Computed values

Task: estimate the HSE06 ΔSCF result for an O atom (bonded to 1 Si at 1.66 Å and 2 Hf at 2.01 to 2.36 Å; 5.2 Å from the defect's centre; 1.1 Å into the amorphous HfO2 from the interface) at an O vacancy with added H (charge +3; 0.9 Å into the amorphous HfO2 from the interface) in a stack of amorphous HfO2 on amorphous SiO2 (remark: atoms' shifts narrowly missed their lab check; one small model of the interface; includes a wider rearrangement of the stack; atoms move off their sites; the passivant doesn't stay bonded at the defect).
Answer: core-level O 1s binding-energy shift (relative to the mean line inside the amorphous HfO2 without the defect) 2.15 eV

Q: What does r2SCAN ΔSCF give for an O atom (of a hydroxyl; neighbours Zn at 1.97 Å (which has 4 O), Zn at 2.00 Å (4 O), Zn at 2.38 Å (4 O); H at 0.982 Å; 0.98 Å from the defect) at interstitial H (charge +1; as a hydroxyl; nearest metals Zn at 2.3 Å, Zn at 2.4 Å, Ga at 2.8 Å, Zn at 3.1 Å and Ga at 3.2 Å) in amorphous In-Ga-Zn oxide (In:Ga:Zn = 1:1:2) (remark: a learned potential made the glass; without the cell's charged background, about 0.2 eV higher per unit of positive charge)?
A: The core-level O 1s binding-energy shift (relative to its element's mean in the defect-free film) is 1.07 eV.

Task: estimate the HSE06 ΔSCF on r2SCAN geometries result for an O atom (of a hydroxyl; neighbours Zn at 1.94 Å (which has 4 O), In at 2.06 Å (5 O); H at 0.987 Å; 0.99 Å from the defect) at interstitial H (charge +1; as a hydroxyl; nearest metals Zn at 2.5 Å, In at 2.7 Å, Zn at 2.7 Å, In at 2.8 Å and In at 3.5 Å) in non-crystalline In–Ga–Zn oxide with [In]:[Ga]:[Zn] = 2:1:2 (remark: a learned potential made the glass; includes a lasting rearrangement of the glass; without the cell's charged background, about 0.2 eV higher per unit of positive charge).
Answer: core-level O 1s binding-energy shift (relative to its element's mean in the defect-free film) 1.53 eV

Q: What does HSE06 ΔSCF give for an O atom (bonded to 2 Si at 1.65 to 1.68 Å and 1 La at 2.48 Å; bonded to the added La; 0.6 Å into the amorphous SiO2 from the interface) at an O vacancy with 2 La in place of Hf and Zr beside it (charge 0; 0.8 Å into the orthorhombic Hf0.5Zr0.5O2 from the interface) in a stack of orthorhombic Hf0.5Zr0.5O2(100) on amorphous SiO2 (remark: atoms' shifts narrowly missed their lab check; one small model of the interface; the alloy is an ordered stand-in; includes a wider rearrangement of the stack; atoms move off their sites)?
A: The core-level O 1s binding-energy shift (relative to the same atom without the defect) is -0.04 eV.

Q: What does HSE06 ΔSCF give for an O atom (bonded to 2 Si at 1.62 to 1.68 Å with an angle of 129°; 2.1 Å from the defect's centre; 5.3 Å into the amorphous Si4O5N2 from the other interface) at a Si dangling bond (backed by two N and one O) with added Cl (charge 0; 4.2 Å into the amorphous Si4O5N2 from the interface) in a stack of Si(001) with an overlayer of Si₄O₅N₂ (remark: atoms' shifts narrowly missed their lab check; one small model of the interface)?
A: The core-level O 1s binding-energy shift (relative to the same atom without the defect) is 0.27 eV.

Q: What does r2SCAN ΔSCF on r2SCAN+rVV10 geometries give for a surface O atom (bonded to 4 La; 3.1 Å below the adsorbate-free surface's top heavy atom) beside intact adsorbed HCOOH on hydroxylated h-La₂O₃(0001) with 10.0 OH nm⁻² (θ = 0.83 nm⁻²) (remark: its lab check passed, but had no case like this; one of several forms of this termination; the surface is metastable, as it has a lower form; the substrate's O line converged slowly; at best metastable, as a reacted form is lower; a bond of the surface opens; a little less sure, as it converged slowly)?
A: The core-level O 1s binding-energy shift (relative to the substrate's own line) is -0.27 eV and the final-state (screening) part of the O 1s shift (relative to the substrate's own line) is -0.13 eV.

Q: What does PBEsol ΔSCF on r2SCAN geometries give for an O atom (bonded to 1 Si at 1.71 Å and 2 Al at 2.00 Å; bonded to the added Si; 3.8 Å into the amorphous Al2O3 from the electrode's outer plane) at Si on Al's site (2.2 Å into the amorphous Al2O3 from the electrode's outer plane) in a stack of metal-insulator-metal stack (amorphous Al₂O₃, TiN(001) electrodes, O excess of 5.2 atoms/nm²) (remark: atoms' shifts narrowly missed their lab check; one small model of the interface; the stack has a lower, rebuilt form)?
A: The core-level O 1s binding-energy shift (relative to the same atom without the defect) is 0.61 eV, the initial-state part of the O 1s shift (relative to the same atom without the defect) is 0.60 eV and the final-state (screening) part of the O 1s shift (relative to the same atom without the defect) is 0.01 eV.

Q: What does RPBE ΔSCF on r2SCAN+rVV10 geometries give for an O atom (bonded to C, and to 2 Mo of the surface; one of 2 alike) of intact adsorbed Co(CO)3(NO) on clean Mo(110) (θ = 0.89 nm⁻²) (remark: not checked against measurements)?
A: The core-level O 1s binding-energy shift (relative to O bonded to C in gaseous Co(CO)3(NO), after adding the adsorbate-free surface's work function) is -4.05 eV.